Simulation summary

PET-OMat-S+D3(BJ) (machine-learned potential) run on yttrium aluminum nitride YAlN₂ in P4/mmm finished: G_VRH = 142.1 GPa, Young's modulus (Voigt–Reuss–Hill average) = 337.8 GPa, elastic tensor component C11 = 377.8 GPa, elastic tensor component C12 = 67.78 GPa, elastic tensor component C13 = 93.00 GPa, elastic tensor component C33 = 365.4 GPa
PET-OMat-S (machine-learned potential) run on zirconium scandium nitride ZrSc₂N₃ in Immm finished: G_VRH = 153.9 GPa, Young's modulus (Voigt–Reuss–Hill average) = 370.7 GPa, highest Gamma-point phonon wavenumber of the calculated cell = 539.2 cm^-1, ΔH_mix relative to ZrN (Fm3̄m) and ScN (Fm3̄m) = -46.30 meV/atom, Poisson's ratio (Voigt–Reuss–Hill average) = 0.204, longitudinal sound velocity v_l (polycrystalline) = 8.862 km/s